DFT results

compound, space group, method, result
YAl2, Fd-3m, DFT (r2SCAN), intraband plasma frequency 3.70 eV; Fermi velocity v_F (rms) 4.25 ×10⁵ m/s; resistivity–mean free path product (ρλ) 17.5 ×10⁻¹⁶ Ω m²
MgIn, C2/m, DFT (r2SCAN), intraband plasma frequency 8.57 eV; Fermi velocity v_F (rms) 13.1 ×10⁵ m/s; resistivity–mean free path product (ρλ) 9.13 ×10⁻¹⁶ Ω m²; minimum plasma frequency 7.36 eV; max. plasma freq. 9.29 eV; figure of merit ρλ along the optimal transport axis 8.02 ×10⁻¹⁶ Ω m²
MgMoRu2, Fm-3m, DFT (r2SCAN), intraband plasma frequency 2.74 eV; Fermi velocity v_F (rms) 5.16 ×10⁵ m/s; resistivity–mean free path product (ρλ) 35.6 ×10⁻¹⁶ Ω m²
C3Mn2Y2, C2/m, DFT (r2SCAN), intraband plasma frequency 2.89 eV; Fermi velocity v_F (rms) 3.53 ×10⁵ m/s; resistivity–mean free path product (ρλ) 21.8 ×10⁻¹⁶ Ω m²; minimum plasma frequency 1.67 eV; max. plasma freq. 4.25 eV; figure of merit ρλ along the optimal transport axis 10.6 ×10⁻¹⁶ Ω m²
Mo3TiV, Cmcm, DFT (r2SCAN), intraband plasma frequency 5.62 eV; Fermi velocity v_F (rms) 4.47 ×10⁵ m/s; resistivity–mean free path product (ρλ) 7.62 ×10⁻¹⁶ Ω m²; minimum plasma frequency 4.53 eV; max. plasma freq. 6.55 eV; figure of merit ρλ along the optimal transport axis 5.93 ×10⁻¹⁶ Ω m²
Ba2Ge4Mg3, C2/m, DFT (r2SCAN), intraband plasma frequency 1.90 eV; Fermi velocity v_F (rms) 3.39 ×10⁵ m/s; resistivity–mean free path product (ρλ) 50.6 ×10⁻¹⁶ Ω m²; minimum plasma frequency 1.51 eV; max. plasma freq. 2.16 eV; figure of merit ρλ along the optimal transport axis 36.8 ×10⁻¹⁶ Ω m²
AgF8Li2Zn, Cmmm, DFT (r2SCAN), intraband plasma frequency 1.47 eV; Fermi velocity v_F (rms) 1.75 ×10⁵ m/s; resistivity–mean free path product (ρλ) 43.1 ×10⁻¹⁶ Ω m²; minimum plasma frequency 0.13 eV; max. plasma freq. 2.54 eV; figure of merit ρλ along the optimal transport axis 14.5 ×10⁻¹⁶ Ω m²
InNi2Ta, P4/mmm, DFT (r2SCAN), intraband plasma frequency 4.58 eV; Fermi velocity v_F (rms) 5.42 ×10⁵ m/s; resistivity–mean free path product (ρλ) 13.4 ×10⁻¹⁶ Ω m²; minimum plasma frequency 4.29 eV; max. plasma freq. 5.12 eV; figure of merit ρλ along the optimal transport axis 11.1 ×10⁻¹⁶ Ω m²
AgAuNi, P4/nmm, DFT (r2SCAN), intraband plasma frequency 6.52 eV; Fermi velocity v_F (rms) 6.15 ×10⁵ m/s; resistivity–mean free path product (ρλ) 10.0 ×10⁻¹⁶ Ω m²; minimum plasma frequency 6.48 eV; max. plasma freq. 6.54 eV; figure of merit ρλ along the optimal transport axis 9.76 ×10⁻¹⁶ Ω m²
Ba4Nb4O11, P4/mmm, DFT (r2SCAN), intraband plasma frequency 3.69 eV; Fermi velocity v_F (rms) 5.90 ×10⁵ m/s; resistivity–mean free path product (ρλ) 21.9 ×10⁻¹⁶ Ω m²; minimum plasma frequency 1.87 eV; max. plasma freq. 4.32 eV; figure of merit ρλ along the optimal transport axis 16.2 ×10⁻¹⁶ Ω m²
AlSr6Zn5, Cmmm, DFT (r2SCAN), intraband plasma frequency 3.66 eV; Fermi velocity v_F (rms) 4.74 ×10⁵ m/s; resistivity–mean free path product (ρλ) 19.5 ×10⁻¹⁶ Ω m²; minimum plasma frequency 3.54 eV; max. plasma freq. 3.76 eV; figure of merit ρλ along the optimal transport axis 18.1 ×10⁻¹⁶ Ω m²
MoTa6W5, Immm, DFT (r2SCAN), intraband plasma frequency 7.31 eV; Fermi velocity v_F (rms) 6.54 ×10⁵ m/s; resistivity–mean free path product (ρλ) 6.94 ×10⁻¹⁶ Ω m²; minimum plasma frequency 7.03 eV; max. plasma freq. 7.83 eV; figure of merit ρλ along the optimal transport axis 6.21 ×10⁻¹⁶ Ω m²